LaNiGa$_{2}$Al$_{4}$ (space group P4/mmm); r2SCAN; ΔH$_{f}$ -0.59 eV/atom
SbAs$_{2}$P (space group P4mm); r2SCAN; ΔH$_{f}$ 0.12 eV/atom
NaBaYBr$_{6}$ (space group P$\bar{3}$1c); r2SCAN+rVV10; ΔH$_{f}$ -2.16 eV/atom
NdAgPb (space group P63mc); r2SCAN; ΔH$_{f}$ -0.58 eV/atom
Mg$_{2}$CuAu (space group Fm$\bar{3}$m); r2SCAN; ΔH$_{f}$ -0.35 eV/atom
BaPuTi$_{2}$O$_{6}$ (space group Pmmm); r2SCAN+U; ΔH$_{f}$ -3.39 eV/atom
V12Ga3Ge (space group Pmmm); r2SCAN; ΔH$_{f}$ -0.27 eV/atom
SrIn$_{5}$Ga (space group P4/mmm); r2SCAN; ΔH$_{f}$ -0.22 eV/atom
Co2Ni3As2 (space group Ibam); r2SCAN; ΔH$_{f}$ -0.10 eV/atom
Sc$_{3}$TaNb$_{2}$C$_{6}$ (space group C2/m); r2SCAN; ΔH$_{f}$ -0.77 eV/atom
Mg$_{3}$In$_{5}$ (space group Cm); r2SCAN; ΔH$_{f}$ -0.05 eV/atom
CaCu3O(PO4)3 (space group P21/m); r2SCAN; ΔH$_{f}$ -1.81 eV/atom
SrPtZnAl (space group R3m); r2SCAN; ΔH$_{f}$ -0.77 eV/atom
Tl$_{3}$PuS$_{3}$ (space group P2$_{1}$/m); r2SCAN+rVV10; ΔH$_{f}$ -1.05 eV/atom
Ag$_{4}$OF$_{3}$ (space group C2/m); r2SCAN; ΔH$_{f}$ -0.84 eV/atom
Ba6RhSe2Br3 (space group C2/m); r2SCAN+rVV10; ΔH$_{f}$ -1.81 eV/atom